alpha-titanium, point defect Si_Ti by PBEsol (remark: this method missed its lab check) -> ΔEf at a hydrostatic volume change ΔV/V0 = -1.5% -74 meV, ΔEf at a hydrostatic volume change ΔV/V0 = +1.5% 72 meV, strain-induced change in formation energy, (001) biaxial strain of -2% -126 meV, strain-induced change in formation energy, (001) biaxial strain of +2% 85 meV, ΔE^f (σ ∥ [100], ε = -1%) -16 meV, ΔE^f (σ ∥ [100], ε = +1%) 16 meV
CH3NCCH2* dissociation into CH3N* and CH2C* on the Al/Sc-terminated Al3Sc(111) surface by RPBE//rev-vdW-DF2 -> activation energy (Ea) relative to the adsorbed reactant state 1.11 eV, ETS − E(gas-phase reactant) -0.29 eV
O-deficient, In-doped monoclinic HfO2 (P21/c), 6.25% of cation sites holding In and 1.56% of O sites empty for charge neutrality, in-plane lattice fixed to the polar phase's (001) plane at +2% biaxial strain, most stable orientation of this phase, one Hf30In2O63 special quasirandom structure by r²SCAN+rVV10 -> mean Born dynamical charge of In 3.51 e, mean Born dynamical charge of Hf 5.11 e, mean Born dynamical charge of O -2.54 e
gas-phase reaction MoF5 + SiH4 → MoHF4 + SiH3F by transition-state theory on r²SCAN-D4//PBE0-D3(BJ) (remark: not checked against measurements) -> log10(k_obs/s⁻¹) under pseudo-first-order conditions, 100 Pa co-reactant, 200 °C -2.4, log10(k_obs/s⁻¹) under pseudo-first-order conditions, 100 Pa co-reactant, 300 °C -1.6, log10(k_obs/s⁻¹) under pseudo-first-order conditions, 100 Pa co-reactant, 400 °C -0.9
surface reaction CH3C(CH3)N_ads → CH3C(CH2)N_ads + H_ads on single-crystal Mo(110) by optB88-vdW//rev-vdW-DF2 (remark: the same calculation in rev-vdW-DF2 missed its lab check) -> activation energy (Ea) relative to the adsorbed reactant state 0.62 eV
Ti substituting for Si at the coincidence interface of C54 TiSi2(001) with Ti-terminated TiN(111), one antisite atom per 1.38 nm², matched at 7:19 surface cells, rotated by 4.2°, TiN strained by -3.1% and -3.6%, with a the shortest axis and c the longest by PBEsol (remark: the same calculation in r2SCAN missed its lab check; an idealized interface, with no sites tried inside the TiN; a lower, rearranged form isn't counted; the host has moments that may be an artifact; the interface was relaxed in a higher electronic state; the conductor would break within itself first) -> Rice–Wang change in the work of separation per antisite atom on the TiN fracture surface (negative if embrittling) 1.40 eV
amorphous SiO2 with 4.1 OH per nm², reaction O-H* + Si2H6 → O-SiH2(SiH3)* + H2, 1.45 nm² cell by HSE06-D3(BJ)//r²SCAN+rVV10 (remark: r2SCAN+rVV10 missed its lab check on barriers; one patch of a glass that a learned potential made; the slab has a lower form) -> activation barrier relative to the adsorbed state 1.67 eV, energy of the transition state with respect to the separated reactants 1.01 eV
hexagonal YPdAl (space group P-62m), r2SCAN structure by r²SCAN with spin–orbit coupling + Boltzmann transport with a constant mean free path (remark: the same calculation in r2SCAN missed its lab check; may not be converged; so anisotropic that a polycrystal's value can lie far from the mean) -> ordinary Hall coefficient for B ∥ a and ωcτ ≪ 1 at 295 K (RH < 0 for electrons) 0.706 ×10⁻¹⁰ m³/C, low-field ordinary Hall coefficient RH at 295 K for B ∥ c 0.498 ×10⁻¹⁰ m³/C, low-field ordinary Hall constant at 295 K, averaged over field directions (positive if hole-like) 0.637 ×10⁻¹⁰ m³/C
gas-phase dissociative electron attachment e⁻ + SiMe2(NHSiMe3) → SiMe2⁻ + NHSiMe3 by r²SCAN-D4//ωB97X-D3(BJ) (remark: not checked against measurements) -> thermodynamic energy threshold E_thr at 0 K 3.17 eV
boron nitride (BN) (space group F-43m, cubic), Ga_B at the (111) intrinsic stacking fault, charge state 0 by PBEsol on r²SCAN geometries (remark: not checked against measurements) -> segregation energy at the site closest to the fault plane (negative = bound) -0.291 eV
amorphous In-Ga-Zn oxide (In:Ga:Zn = 1:1:2), O atom (bonded to 1 In, 2 Ga and 1 Zn; 3.56 Å from the defect) at interstitial H (charge +1; as a hydroxyl; nearest metals Ga at 2.4 Å, Zn at 2.5 Å, Ga at 3.2 Å, In at 3.3 Å and In at 3.6 Å) by r2SCAN (remark: not checked against measurements; a learned potential made the glass; without the cell's charged background, about 0.2 eV higher per unit of positive charge; with the core hole its sign may differ) -> initial-state O 1s core-level shift (CLS) from the mean O binding energy in the defect-free film 0.83 eV, initial-state oxygen 1s core-electron binding energy minus that of the same atom without the defect 0.04 eV
gaseous VCl2⁻, anion of: vanadium dichloride by ωB97M-V//ωB97X-D3(BJ) -> multiplicity of the electronic ground state 5
gaseous SbCl, name: antimony monochloride by ωB97M-V without VV10//ωB97X-D3(BJ) -> permanent dipole moment 2.08 D
the gas-phase protolysis MoCl5 + N2H4 → Mo(NH2NH)Cl4 + HCl by transition-state theory with Eckart tunneling on PW6B95-D3(BJ)//ωB97X-D3(BJ) (remark: the same calculation in ωB97M-V missed its lab check on rates; overstated, as the saddle lies below the reactants) -> log10 of the bimolecular rate constant in cm³/(molecule·s) at 100 °C (high-pressure limit) -11.7, log10 of the bimolecular rate constant in cm³/(molecule·s) at 200 °C (high-pressure limit) -12.4, log10 of the bimolecular rate constant in cm³/(molecule·s) at 300 °C (high-pressure limit) -12.8, log10 of the bimolecular rate constant in cm³/(molecule·s) at 400 °C (high-pressure limit) -13.0
gaseous ReF5⁻, quartet, anion of: rhenium pentafluoride by ωB97X-D3(BJ) -> shortest Re–F bond length (central atom to ligand) 1.912 angstrom, longest Re(center)–F(ligand) distance 1.943 angstrom, minimum F-Re-F angle 85 degrees, maximum bond angle θ(F-Re-F) 175 degrees
CH3CH2CH2CH2 adsorbate on Ru/Si-terminated RuSi(110) in the CsCl structure by optB88-vdW//rev-vdW-DF2 (remark: the same calculation in rev-vdW-DF2 missed its lab check) -> formation energy w.r.t. CH4(g) + H2(g) 2.21 eV
gas-phase dissociation NiCl2(NHMe2) → NiCl2 + HNMe2 by ωB97M-V//ωB97X-D3(BJ) (remark: not checked against measurements) -> bond dissociation energy at 0 K 1.42 eV
O-covered Ir(111) (0.25 ML, fcc sites, 2×2), surface Ir atom (bonded to 9 Ir, and to Si of the adsorbate; 1.2 Å below the adsorbate-free surface's top heavy atom) beside reacted SiH3 (split into Si (on Ir and O), OH (with O from the slab, with no bond to the surface) and 2 × H (on Ir)), surface concentration Γ = 0.98 nm⁻² by r²SCAN on r²SCAN+rVV10 geometries (remark: other products may be lower) -> ground-state q_Bader(Ir) -0.51 e, Bader charge on Ir in the core-hole state, including the charge of the hole -0.61 e
amorphous Si3N4 with 4.3 NH2 and 4.3 NH per nm², reaction N-H* + PH2(tBu) → N-PH(tBu)* + H2 (PH2(tBu) = (tert-butyl)phosphine), 1.16 nm² cell by rev-vdW-DF2//r²SCAN+rVV10 (remark: r2SCAN+rVV10 missed its lab check on barriers; its edge-sharing tetrahedra may be unusually reactive; one patch of a glass that a learned potential made; the slab has a lower form) -> activation barrier relative to the adsorbed state 2.18 eV, energy of the transition state with respect to the separated reactants 1.71 eV
amorphous Ta2O5 with 4.7 OH per 100 Å² of surface, tricarbonyl(cycloheptatriene)molybdenum adsorbed, simulation cell cross-section 1.27 nm² by transition-state theory on r²SCAN+rVV10 (remark: not checked against measurements; one patch of a glass that a learned potential made; the slab has a lower form) -> Arrhenius activation energy Ea,des for desorption of the intact molecule, T = 250 °C 1.30 eV, log10 of the prefactor of molecular desorption in s⁻¹ at 250 °C 18.8, log10[k_des,mol (s⁻¹)] at 150 °C 3.2, log10[k_des,mol (s⁻¹)] at 250 °C 6.2, log10[k_des,mol (s⁻¹)] at 350 °C 8.2, log10[k_des,mol (s⁻¹)] at 450 °C 9.6
acetic acid adsorbed on amorphous HfO2 with 6.7 OH per nm², non-dissociative adsorption, θ = 0.84 nm⁻² by r²SCAN+rVV10 (remark: not checked against measurements; one small patch, and a learned potential made the glass) -> adsorption energy, defined as E(adsorbate/surface) − E(surface) − E(free adsorbate) -1.33 eV
missing O atom near the interface of amorphous HfO2 with amorphous InGa3Zn2O8, 2.6 Å deep in the a-InGa3Zn2O8 layer measured from interface 2, bonded to 1 Ga, 1 In and 1 Zn by HISS (remark: one site in one model; shallow levels aren't counted; a lower structure may be missing) -> stable charge state at the VBM of amorphous InGa3Zn2O8 2 e, q at EF = E_CBM of amorphous InGa3Zn2O8 0.00 e
the reaction CH3C(CH)OH* → CH3C(CH)O* + H* on Al/Rh-terminated RhAl(110) by harmonic transition-state theory on RPBE//rev-vdW-DF2 -> log10 of the forward rate constant in s⁻¹ at 200 °C 11.1, log10 of the forward rate constant in s⁻¹ at 300 °C 11.5, log10 of the forward rate constant in s⁻¹ at 400 °C 11.9, log10 of the reverse rate constant in s⁻¹ at 300 °C, per site at unit coverages 4.8
amorphous InZnO_x (In/Zn = 1/1), In atom (with a share of the trapped electrons; neighbours O at 2.10, 2.13, 2.19 and 2.21 Å; nearest metal Zn at 2.91 Å; 2.13 Å from the defect) at an O vacancy holding one H (charge -1; as H on metal; the missing O was bonded to 4 In; nearest metals In at 1.9 Å, In at 2.1 Å, In at 2.3 Å, In at 2.6 Å and Zn at 3.1 Å) by HSE06 on r²SCAN geometries (remark: such values missed their lab check, which had only other elements; a learned potential made the glass; it may ionize in a larger cell; metals trap two of the electrons, and in HSE06 such forms are almost never as stable as charge +1) -> nuclear quadrupole interaction constant C_Q(¹¹⁵In) -63 MHz, EFG asymmetry parameter η 0.32
adsorbate-free Cu2O(111), ordered monolayer of the carboxylic acid C11H5F17O2 (R-COOH → RCOO* + H*, R = 1H,1H,2H,2H-perfluorodecyl, H* on a surface anion) by r²SCAN+rVV10 on rev-vdW-DF2 geometries (remark: not checked against measurements; a non-stoichiometric surface may be more stable; a small difference, which magnifies errors; at one density or more, protons moved, so the layer isn't quite the equation's product; at one density or more, includes a rearrangement of the surface; at one density or more, the reference surface relaxed to a lower form) -> differential reaction energy per molecule from 1.61 to 2.15 molecules/nm² (negative = favorable) -2.4 eV
N(CH3)2 on W(110), cell cross-section 1.14 nm^2 by rev-vdW-DF2 (remark: lies above a mixture of thinner and denser layers in rev-vdW-DF2) -> surface work function at 4.4 adsorbates/nm² 3.09 eV, average QTAIM (Bader) charge per adsorbate at 4.4 nm⁻² -0.58 e
4H-carborundum, H_i–As_Si center, 4H polytype, charge +1, spin 1/2, on the quasi-cubic site of Si, about Cs symmetry, nucleus: C with 1 H at 1.13 Å and 3 Si at 1.87 to 1.88 Å, 2.38 Å from the atom with the most spin by PBEsol on HSE06 geometries (remark: this charge is never the stable one) -> isotropic HFCC for ¹³C 160 MHz, ¹³C anisotropic hyperfine parameter b (A∥ = a + 2b) 1.77 MHz, integrated spin magnetization in the atom's Voronoi volume 0.072 electrons
Hf(0001) substrate with a pseudomorphic Ir coating by r²SCAN+rVV10 -> lattice misfit of the film to the substrate, relative to the film's own fcc (111) (positive = film under tensile strain) 17.5 %
Sc-substituted perovskite SrTiO3 (1 Sc_Ti + 1 H_i per 4 f.u.), lowest-energy config. found, stress = 0, SG P1, pseudocubic a ≤ b ≤ c by r²SCAN+rVV10 (remark: not checked against measurements; the cell is polar, so this may be a frozen ferroelectric's response; omits the quantum motion that keeps real SrTiO3 non-polar; includes local shifts around the defects) -> ionic contribution to the polarization based on formal charges 12.1 μC/cm²
shorted MIM capacitor with a wurtzite AlN(0001) dielectric and W(110) electrodes, 6 cation layers thick, bcc W strained to match the film, abrupt interfaces, single domain by HSE06 band edges on the r²SCAN+rVV10 line-up (remark: this method missed its lab check; the film is so thin that its interfaces distort its middle) -> n-type SBH (polarization away from the interface) 2.18 eV, electron barrier height for polarization directed toward the interface 3.06 eV, p-type Schottky barrier with polarisation pointing away from the interface 3.52 eV, hole barrier Φh at the interface with positive bound polarization charge 2.64 eV
gas-phase reaction Hf(OMe)3(OtBu) → Hf(OMe)2(OtBu) + OMe by ωB97M(2)//PBE0-D3(BJ) (remark: not checked against measurements) -> bond dissociation energy at 298 K (as an enthalpy) 485.1 kJ/mol
NH3 adsorbed on bare anatase TiO2(101), coverage 0.86 per nm², intact by r²SCAN+rVV10 -> adsorption energy, defined as E(adsorbate/surface) − E(surface) − E(free adsorbate) -1.30 eV